{"compound": "hydroxylated (-111) face of monoclinic-phase HfO2 bearing 2.3 terminal and 2.3 bridging OH groups per square nanometer", "system": "surface O atom (bonded to 2 Hf, and to Hf of the adsorbate; 0.6 Å below the adsorbate-free surface's top heavy atom) beside the adsorbed product of the step O-H* + O-Hf(MeCp)2(OMe)* → (O)2Hf(MeCp)2* + MeOH (earlier: Hf(MeCp)2Me(OMe) binds at O-H and loses Me as CH4), surface coverage 0.76 nm⁻²", "method": "r2SCAN+rVV10", "remark": "the product may have lower forms", "shortest O–Hf bond length [Å]": 2.14, "maximum bond distance r_max(O–Hf) [Å]": 2.19, "surface–adsorbate O–Hf bond length [Å]": 2.03}